Q: What does r2SCAN+rVV10 give for tetragonal Bi3O4F2 (P42/mnm, No. 136)?
A: The charge-current spin polarization P_j (majority spin positive) is 0.00 %, the root mean square Fermi velocity is 2.40 10⁵ m/s, the minimum plasma frequency over all directions is 1.38 eV, the ρ_0λ is 43.0 10⁻¹⁶ Ω m², the ρ_0λ along the optimal transport axis is 35.6 10⁻¹⁶ Ω m² and the resistivity scaling figure of merit ρ_0 × λ (worst axis) is 74.1 10⁻¹⁶ Ω m².

Task: estimate the PBEsol result for tetragonal Tc2CuIn8 (P4/mmm, No. 123).
Answer: magnetization M 0.00 μB per atom

Q: What does optB86b-vdW give for rhombohedral CaMg3BiSb2Te (R-3m, No. 166)?
A: The atomic volume is 30.3 Å^3/atom.

Q: What does r2SCAN+rVV10 give for rhombohedral BaSr3Zn4Sn19 (R3, No. 146)?
A: The E_f is -0.25 eV/atom.

Q: What does r²SCAN give for monoclinic TiMn3B4 (Pm, No. 6)?
A: The D_calc is 5.85 g/cm^3, the energy above the lowest-energy combination of other phases is 128 meV/atom, the cohesion energy is 5.42 eV/atom and the Fermi-level density of states is 0.44 per eV per atom.

Q: What does r2SCAN+U give for rhombohedral NdCr19O48 (R3, No. 146)?
A: The D_calc is 2.98 g/cm^3 and the energy above the lowest-energy combination of other phases is 26 meV/atom.

Q: What does r2SCAN+rVV10, with independent particles give for half-Heusler MgNiBi?
A: The Im(ñ) of the film at 193 nm is 2.16, the refractive index n of the film at 193 nm is 1.14 and the absorber thickness for OD = 3 at λ = 193 nm is 52 nm.

Q: What does Boltzmann equation in r2SCAN+U give for cubic V2SiO4 (Fd-3m, No. 227) (temperature: 600) (remark: without scattering by spins)?
A: The average lattice thermal conductivity at 600 K (r2SCAN+U) is 15.1 W m-1 K-1, the r2SCAN+U BTE phonon thermal conductivity κ_ph in the direction of poorest heat conduction at 600 K is 15.07 W m-1 K-1 and the ratio of κ_ph along the most conductive direction to that along the least conductive (600 K, Boltzmann equation, r²SCAN+U) is 1.00.